First-principles data

When ZrPt5P (P4/mmm) is calculated with r2SCAN meta-GGA, the DOS at E_F with SOC is 0.41 per eV per atom and the SOC-corrected cohesive energy is 5.76 eV atom⁻¹. We ran r²SCAN+rVV10 on BaPt2P (I41/amd, no. 141) and found that its DOS at E_F with SOC is 0.34 per eV per atom. We ran r2SCAN meta-GGA on Zr5Pb3Se (P63/mcm, no. 193) and found that its DOS at E_F with SOC is 0.36 per eV per atom. When CuPdTe2 (C2/m, no. 12) is calculated with r2SCAN meta-GGA, the DOS at E_F with SOC is 0.45 per eV per atom. We ran r2SCAN meta-GGA on ScCuAu2 (Pmmn, no. 59) and found that its DOS at E_F with SOC is 0.42 per eV per atom. We ran r2SCAN meta-GGA on HfZr5 (Cmmm) and found that its DOS at E_F with SOC is 1.44 per eV per atom and its SOC-corrected cohesive energy is 5.59 eV atom⁻¹. We ran r2SCAN meta-GGA on BaCa2Mg2Sn2 (R-3m, no. 166) and found that its DOS at E_F with SOC is 0.20 per eV per atom. When Ba6Pt2P (C2/m) is calculated with r²SCAN+rVV10, the DOS at E_F with SOC is 0.45 per eV per atom. When CaCoTa2N4 (Cmcm, no. 63) is calculated with r2SCAN meta-GGA, the DOS at E_F with SOC is 0.06 per eV per atom and the SOC-corrected cohesive energy is 6.20 eV atom⁻¹. We ran r²SCAN+rVV10 on CoPdSb6 (C2/m, no. 12) and found that its DOS at E_F with SOC is 0.41 per eV per atom. When Ba2PtSn6 (P-3m1, no. 164) is calculated with r2SCAN meta-GGA, the DOS at E_F with SOC is 0.39 per eV per atom. We ran r2SCAN meta-GGA on polarite (Pd2PbBi) and found that its DOS at E_F with SOC is 0.37 per eV per atom. We ran r2SCAN meta-GGA on Ni5Te (P-62m, no. 189) and found that its DOS at E_F with SOC is 0.94 per eV per atom. When Sr2IrPdIn4 (Amm2, no. 38) is calculated with r2SCAN meta-GGA, the DOS at E_F with SOC is 0.43 per eV per atom. We ran r2SCAN meta-GGA on UPu2S5 (Pnma, no. 62) and found that its DOS at E_F with SOC is 0.50 per eV per atom. We ran r2SCAN meta-GGA on CaY2Pt (Cmcm, no. 63) and found that its DOS at E_F with SOC is 0.98 per eV per atom and its SOC-corrected cohesive energy is 4.50 eV atom⁻¹. We ran r2SCAN meta-GGA on Hf2Ni3Si (P63/mmc, no. 194) and found that its DOS at E_F with SOC is 0.72 per eV per atom and its SOC-corrected cohesive energy is 5.72 eV atom⁻¹. We ran r2SCAN meta-GGA on Pd8Pt2Ag (C2/m) and found that its DOS at E_F with SOC is 1.43 per eV per atom. We ran r2SCAN meta-GGA on Nb4AuC2Se (P-6m2, no. 187) and found that its DOS at E_F with SOC is 0.46 per eV per atom. We ran r2SCAN meta-GGA on Ti3VC2Sb2 (P3m1) and found that its DOS at E_F with SOC is 0.43 per eV per atom. When Ca2MgPt3Zn4 (P-4m2, no. 115) is calculated with r2SCAN meta-GGA, the DOS at E_F with SOC is 0.36 per eV per atom and the SOC-corrected cohesive energy is 3.38 eV atom⁻¹. When LaPt4Ge12 (Im-3) is calculated with r2SCAN meta-GGA, the DOS at E_F with SOC is 0.56 per eV per atom. We ran r2SCAN meta-GGA on La2Ir4ZnAs3 (P-4m2) and found that its DOS at E_F with SOC is 0.44 per eV per atom. We ran r²SCAN+rVV10 on YbYSe3 (Cmcm, no. 63) and found that its DOS at E_F with SOC is 0.49 per eV per atom.